r2SCAN+rVV10 predicts that Mo_1 on Ag(111) has an adatom–Ag bond length (shortest) at the most stable site of 2.82 Å, a h_ad at the global-minimum site (zero at the clean surface's outermost atom) of 2.22 Å, a net atomic charge from Bader analysis at the most stable site of 0.37 e, an absolute Hirshfeld spin moment of the adatom at its most stable site of 4.67 μ_B and an E(hcp) − E(fcc) of 0.009 eV.
r2SCAN+rVV10 predicts that B substituting for Si at the coincidence interface of C54 TiSi2(001) with two sheets of graphene (most stable site, one solute atom per 0.59 nm², matched at 1:4 surface cells, rotated by 0.1°, graphene strained by -2.8% and -3.4%, with a the shortest axis and c the longest) (remark: an idealized interface, with no sites tried inside the graphene) has a shortest B-Si distance from the solute of 2.02 Å, a shortest B-Ti distance from the solute of 2.29 Å, a Bader charge of the boron solute of -1.86 e and a Voronoi volume of the B solute of 14.2 Å³.
ωB97X-D3(BJ) gives gaseous Mo(CO)2(N2)⁻ (doublet, anion of: dicarbonyl(dinitrogen)molybdenum) a zero point energy (ZPE) of 0.679 eV, a lowest harmonic vibrational wavenumber of 88 cm^-1 and a highest harmonic frequency of 2233 cm^-1.
HSE06 ΔSCF on r2SCAN+rVV10 geometries predicts that a surface Zr atom (bonded to 6 O; 1.3 Å below the adsorbate-free surface's top heavy atom) beside reacted Cl2 (split into Cl (on Zr) and ClHO (with OH from the slab, on Zr)) on hydroxylated monoclinic ZrO2(-111), with 4.5 bridging OH per nm² (coverage 0.75 per nm²) (remark: its lab check passed, but had no case like this; its calibration, in a metal, may not carry over; other products may be lower; less sure for a transition metal in a compound) has a Zr 3d5/2 binding energy (referenced to the vacuum level of the adsorbate-free surface, calibrated to one measured line) of 186.54 eV.